Simulation summary

[GGA-PBEsol] RhPd8 (space group I4/mmm, no. 139): frequency of the lowest Γ-point optical mode (negative values denote imaginary frequencies) = 124.9 cm⁻¹
[GGA-PBEsol] Mg3Sc4Al (space group P4/mmm, no. 123): frequency of the lowest Γ-point optical mode (negative values denote imaginary frequencies) = 96.84 cm⁻¹
[GGA-PBEsol] MoPtNi2 (space group I-4m2, no. 119): frequency of the lowest Γ-point optical mode (negative values denote imaginary frequencies) = 159.8 cm⁻¹
[GGA-PBEsol] Ti2IrGe2 (space group C2/m, no. 12): frequency of the lowest Γ-point optical mode (negative values denote imaginary frequencies) = 78.82 cm⁻¹
[PET-OMat-S (machine-learned potential)] Ni3Sb (space group I4/mmm): frequency of the lowest Γ-point optical mode (negative values denote imaginary frequencies) = 99.08 cm⁻¹
[GGA-PBEsol] Pd2Au2Ag3 (space group C2/m, no. 12): frequency of the lowest Γ-point optical mode (negative values denote imaginary frequencies) = 78.89 cm⁻¹
[GGA-PBEsol] Cu2ZrS3 (space group C2/m, no. 12): frequency of the lowest Γ-point optical mode (negative values denote imaginary frequencies) = 23.86 cm⁻¹
[PET-MAD-S 1.6 (machine-learned potential)] Al3B2P4As (space group Cm): frequency of the lowest Γ-point optical mode (negative values denote imaginary frequencies) = 110.9 cm⁻¹
[GGA-PBEsol] Ru4RhNi (space group P3m1, no. 156): frequency of the lowest Γ-point optical mode (negative values denote imaginary frequencies) = 79.06 cm⁻¹
[GGA-PBEsol] Cs2MgBr4 (space group I4/mmm, no. 139): frequency of the lowest Γ-point optical mode (negative values denote imaginary frequencies) = 40.47 cm⁻¹, average ε_∞ = 3.074, zero-frequency electronic refractive index (directional average) = 1.753, birefringence Δn (n_e − n_o) = -0.025
[MACE-MPA-0 (machine-learned potential)] HfTiNi2Si2 (space group R3m, no. 160): frequency of the lowest Γ-point optical mode (negative values denote imaginary frequencies) = 118.6 cm⁻¹
[GGA-PBEsol] YFeB (space group P4/nmm, no. 129): frequency of the lowest Γ-point optical mode (negative values denote imaginary frequencies) = 105.9 cm⁻¹
[Stillinger-Weber (force field)] Cd3ZnSTe3 (space group R3m, no. 160): frequency of the lowest Γ-point optical mode (negative values denote imaginary frequencies) = 37.90 cm⁻¹
[LDA] RuNi2Cu (space group P4/mmm, no. 123): frequency of the lowest Γ-point optical mode (negative values denote imaginary frequencies) = 143.0 cm⁻¹
[SevenNet-0 (machine-learned potential)] Ir8Ni (space group I4/mmm, no. 139): frequency of the lowest Γ-point optical mode (negative values denote imaginary frequencies) = 56.29 cm⁻¹
[MACE-MPA-0 (machine-learned potential)] Ba9Ga4 (space group I4/m): frequency of the lowest Γ-point optical mode (negative values denote imaginary frequencies) = 26.14 cm⁻¹
[PET-OMat-S (machine-learned potential)] Nb7Ru (space group I4/mmm, no. 139): frequency of the lowest Γ-point optical mode (negative values denote imaginary frequencies) = 120.5 cm⁻¹
[GGA-PBEsol] Co3Ni2 (space group R-3m, no. 166): frequency of the lowest Γ-point optical mode (negative values denote imaginary frequencies) = 97.41 cm⁻¹
[GGA-PBEsol] ScHfCu (space group I4mm, no. 107): frequency of the lowest Γ-point optical mode (negative values denote imaginary frequencies) = 126.0 cm⁻¹
[PET-OMAD-S (machine-learned potential)] ordered CuS0.5Te0.5 (space group I-42d, no. 122): frequency of the lowest Γ-point optical mode (negative values denote imaginary frequencies) = 56.38 cm⁻¹
[GGA-PBEsol] MnAlB (space group C2/m, no. 12): frequency of the lowest Γ-point optical mode (negative values denote imaginary frequencies) = 263.4 cm⁻¹
[PET-OMat-S (machine-learned potential)] Rb2NiH4 (space group I4/mmm, no. 139): frequency of the lowest Γ-point optical mode (negative values denote imaginary frequencies) = 66.31 cm⁻¹
[PET-MAD-S 1.6 (machine-learned potential)] Ba2Ag2Sn (space group C2/c, no. 15): frequency of the lowest Γ-point optical mode (negative values denote imaginary frequencies) = 50.87 cm⁻¹
[GGA-PBEsol] LaPt3Sb (space group I4mm): frequency of the lowest Γ-point optical mode (negative values denote imaginary frequencies) = 72.88 cm⁻¹
[GGA-PBEsol] Sr3Ni3Ga4 (space group R3m, no. 160): frequency of the lowest Γ-point optical mode (negative values denote imaginary frequencies) = 80.10 cm⁻¹
[GGA-PBEsol] Ru2BiO6 (space group P-31m, no. 162): frequency of the lowest Γ-point optical mode (negative values denote imaginary frequencies) = -32.44 cm⁻¹
[MACE-MPA-0+D3(BJ) (machine-learned potential)] Mg2Zn3S4Se (space group Imm2): frequency of the lowest Γ-point optical mode (negative values denote imaginary frequencies) = 46.35 cm⁻¹
[GGA-PBEsol] BaMgAsH (space group P4/nmm, no. 129): frequency of the lowest Γ-point optical mode (negative values denote imaginary frequencies) = 74.71 cm⁻¹, average ε_∞ = 7.824, zero-frequency electronic refractive index (directional average) = 2.797
[GGA-PBEsol] Ti3VAl2N2 (space group P3m1, no. 156): frequency of the lowest Γ-point optical mode (negative values denote imaginary frequencies) = 105.9 cm⁻¹
[GGA-PBEsol] HfTa4Nb5 (space group P4/mmm, no. 123): frequency of the lowest Γ-point optical mode (negative values denote imaginary frequencies) = 33.07 cm⁻¹
[rVV10] WMo4S4Se6 (space group Cm, no. 8): frequency of the lowest Γ-point optical mode (negative values denote imaginary frequencies) = 50.06 cm⁻¹
[PET-OMat-S (machine-learned potential)] IrCo4Pt (space group P-3m1, no. 164): frequency of the lowest Γ-point optical mode (negative values denote imaginary frequencies) = 50.19 cm⁻¹